Calculated properties

| compound | symmetry | method | remark | result |
|---|---|---|---|---|
| Ge2Si | P-3m1 | PBEsol on HSE06 bands + SOC | - | electron mobility at 300 K (along c) 826.1 cm²/(V s); electron mobility at 300 K (normal to the strained plane) 826.1 cm²/(V s); hole mobility at 300 K (mean over directions) 3904 cm²/(V s); hole mobility at 300 K (in the basal plane) 5298 cm²/(V s); hole mobility at 300 K (along c) 1117 cm²/(V s); hole mobility at 300 K (in the strained plane, on average) 5298 cm²/(V s) |
| chalcopyrite beryllium silicon nitride | - | PBEsol on HSE06 bands + SOC | doubtful | electron mobility at 300 K (along c) 787.8 cm²/(V s) |